DFT results

compound; space group; theory; result
EuLi2O4Si; P3121, no. 152; PBEsol+U; "stiffness matrix element C11 164 GPa; stiffness matrix element C12 54.5 GPa; stiffness matrix element C13 55.8 GPa; stiffness matrix element C33 195 GPa; stiffness matrix element C44 58.9 GPa; stiffness matrix element C14 8.1 GPa"
AlGaMgS4; I-4, no. 82; r2SCAN; stiffness matrix element C16 -2.5 GPa
Ag2ZnSnS4; I-4; r2SCAN; "stiffness matrix element C11 77.5 GPa; stiffness matrix element C12 55.9 GPa; stiffness matrix element C13 54.7 GPa; stiffness matrix element C33 71.7 GPa; stiffness matrix element C44 21.7 GPa; stiffness matrix element C66 27.4 GPa"
As3Mg2PSi2; C2, no. 5; r2SCAN; "stiffness matrix element C44 40.8 GPa; stiffness matrix element C55 28.0 GPa; stiffness matrix element C66 46.9 GPa; stiffness matrix element C15 -20.9 GPa; stiffness matrix element C25 4.3 GPa; stiffness matrix element C35 7.0 GPa"
MnO12S3Ti; R3c, no. 161; r²SCAN+U and HSE06; "stiffness matrix element C11 77.0 GPa; stiffness matrix element C12 23.8 GPa; stiffness matrix element C13 69.0 GPa; stiffness matrix element C33 148 GPa; stiffness matrix element C44 57.8 GPa; stiffness matrix element C14 -16.7 GPa"
Th3P4-type As4Th3; -; r²SCAN+rVV10 and r²SCAN; "stiffness matrix element C11 187 GPa; stiffness matrix element C12 63.5 GPa; stiffness matrix element C44 54.8 GPa"
Bi2MnO6Pd; R3, no. 146; r²SCAN+U and HSE06; stiffness matrix element C15 5.1 GPa
Mg2ZnSb2; P3m1; r2SCAN; "stiffness matrix element C11 92.3 GPa; stiffness matrix element C12 37.3 GPa; stiffness matrix element C13 24.1 GPa; stiffness matrix element C33 87.8 GPa; stiffness matrix element C44 13.2 GPa; stiffness matrix element C14 -4.4 GPa"
AlBa2S5Y; Cmc21, no. 36; r²SCAN+rVV10 and r²SCAN; "stiffness matrix element C11 105 GPa; stiffness matrix element C12 30.1 GPa; stiffness matrix element C13 34.0 GPa; stiffness matrix element C22 62.1 GPa; stiffness matrix element C23 36.5 GPa; stiffness matrix element C33 64.5 GPa"
Cd2HgS2Se; Cmc21, no. 36; r²SCAN+rVV10 and r²SCAN; "stiffness matrix element C44 12.3 GPa; stiffness matrix element C55 12.0 GPa; stiffness matrix element C66 13.4 GPa"
HgMgTe2; P-4m2, no. 115; r²SCAN+rVV10 and r²SCAN; "stiffness matrix element C11 63.2 GPa; stiffness matrix element C12 25.0 GPa; stiffness matrix element C13 35.3 GPa; stiffness matrix element C33 48.6 GPa; stiffness matrix element C44 18.4 GPa; stiffness matrix element C66 7.8 GPa"
AsBiCrO6; C2, no. 5; r²SCAN+U and HSE06; "stiffness matrix element C44 60.6 GPa; stiffness matrix element C55 77.9 GPa; stiffness matrix element C66 63.4 GPa; stiffness matrix element C15 31.5 GPa; stiffness matrix element C25 -26.3 GPa; stiffness matrix element C35 8.6 GPa"
PtF4; Fdd2; r2SCAN; "stiffness matrix element C44 21.2 GPa; stiffness matrix element C55 14.3 GPa; stiffness matrix element C66 40.8 GPa"
AgB2O4; I-42d, no. 122; r²SCAN and HSE06; "stiffness matrix element C11 350 GPa; stiffness matrix element C12 90.8 GPa; stiffness matrix element C13 97.8 GPa; stiffness matrix element C33 274 GPa; stiffness matrix element C44 86.4 GPa; stiffness matrix element C66 69.0 GPa"
O4PRbZn; P21, no. 4; r2SCAN; "stiffness matrix element C11 69.5 GPa; stiffness matrix element C12 30.6 GPa; stiffness matrix element C13 28.5 GPa; stiffness matrix element C22 93.0 GPa; stiffness matrix element C23 33.2 GPa; stiffness matrix element C33 45.8 GPa"
Cu6NbSe8V; P-42m, no. 111; r2SCAN; "stiffness matrix element C11 81.2 GPa; stiffness matrix element C12 18.0 GPa; stiffness matrix element C13 18.0 GPa; stiffness matrix element C33 81.0 GPa; stiffness matrix element C44 20.3 GPa; stiffness matrix element C66 20.4 GPa"
LaN4NbSr2; Pmn21, no. 31; r2SCAN; "stiffness matrix element C44 47.3 GPa; stiffness matrix element C55 43.1 GPa; stiffness matrix element C66 0.9 GPa"
GeOS2Sr; P212121, no. 19; r2SCAN; "stiffness matrix element C11 41.9 GPa; stiffness matrix element C12 21.3 GPa; stiffness matrix element C13 17.4 GPa; stiffness matrix element C22 79.4 GPa; stiffness matrix element C23 22.2 GPa; stiffness matrix element C33 45.6 GPa"
Bi7F11O5; C2, no. 5; r2SCAN; "stiffness matrix element C11 118 GPa; stiffness matrix element C12 43.0 GPa; stiffness matrix element C13 43.7 GPa; stiffness matrix element C22 86.1 GPa; stiffness matrix element C23 38.2 GPa; stiffness matrix element C33 148 GPa"
Li2Se3Sn; Cc, no. 9; r²SCAN+rVV10 and r²SCAN; "stiffness matrix element C11 45.0 GPa; stiffness matrix element C12 22.2 GPa; stiffness matrix element C13 21.6 GPa; stiffness matrix element C22 43.5 GPa; stiffness matrix element C23 20.3 GPa; stiffness matrix element C33 56.5 GPa"
SnV4O12; C2; r2SCAN; "stiffness matrix element C11 85.3 GPa; stiffness matrix element C12 41.0 GPa; stiffness matrix element C13 21.9 GPa; stiffness matrix element C22 60.1 GPa; stiffness matrix element C23 23.1 GPa; stiffness matrix element C33 92.2 GPa"
NiNbO4; I41md; r²SCAN+U and HSE06; "stiffness matrix element C11 350 GPa; stiffness matrix element C12 25.2 GPa; stiffness matrix element C13 137 GPa; stiffness matrix element C33 380 GPa; stiffness matrix element C44 95.1 GPa; stiffness matrix element C66 33.9 GPa"
B3O5Rb; P212121, no. 19; r2SCAN; "stiffness matrix element C11 21.7 GPa; stiffness matrix element C12 11.7 GPa; stiffness matrix element C13 20.4 GPa; stiffness matrix element C22 64.8 GPa; stiffness matrix element C23 22.2 GPa; stiffness matrix element C33 124 GPa"
B5H2InO10; C2, no. 5; r2SCAN; "stiffness matrix element C11 343 GPa; stiffness matrix element C12 123 GPa; stiffness matrix element C13 104 GPa; stiffness matrix element C22 415 GPa; stiffness matrix element C23 102 GPa; stiffness matrix element C33 365 GPa"
CsS4SiSm; P212121, no. 19; r²SCAN+rVV10 and r²SCAN; "stiffness matrix element C44 12.0 GPa; stiffness matrix element C55 7.8 GPa; stiffness matrix element C66 15.8 GPa"
As2Ga5PS3; Pmm2, no. 25; r2SCAN; "stiffness matrix element C44 30.5 GPa; stiffness matrix element C55 45.2 GPa; stiffness matrix element C66 15.9 GPa"
BaBiNa; P-62m, no. 189; r²SCAN+rVV10 and r²SCAN; "stiffness matrix element C11 45.4 GPa; stiffness matrix element C12 13.4 GPa; stiffness matrix element C13 17.4 GPa; stiffness matrix element C33 57.0 GPa; stiffness matrix element C44 23.8 GPa"
NiAsO4; I41md; r²SCAN+U and HSE06; "stiffness matrix element C11 361 GPa; stiffness matrix element C12 -3.3 GPa; stiffness matrix element C13 161 GPa; stiffness matrix element C33 463 GPa; stiffness matrix element C44 119 GPa; stiffness matrix element C66 30.8 GPa"
BO3Sb; Cc, no. 9; r²SCAN+rVV10 and r²SCAN; "stiffness matrix element C11 92.6 GPa; stiffness matrix element C12 27.1 GPa; stiffness matrix element C13 18.0 GPa; stiffness matrix element C22 126 GPa; stiffness matrix element C23 26.8 GPa; stiffness matrix element C33 27.1 GPa"
ScRuSbO6; P42nm; r²SCAN and HSE06; "stiffness matrix element C11 271 GPa; stiffness matrix element C12 188 GPa; stiffness matrix element C13 163 GPa; stiffness matrix element C33 417 GPa; stiffness matrix element C44 105 GPa; stiffness matrix element C66 210 GPa"
B3CsO5; P212121, no. 19; r2SCAN; "stiffness matrix element C44 31.9 GPa; stiffness matrix element C55 23.6 GPa; stiffness matrix element C66 20.3 GPa"
Cd2MgO3; Cc, no. 9; r2SCAN; stiffness matrix element C46 -15.0 GPa